First-principles data

We ran PET-MAD-S 1.6 (machine-learned potential) on the (100) surface of Fr₂WOCl₅ (I4mm, #107) (t_film = 10.7 Å) and found that its surface energy is 0.19 J/m².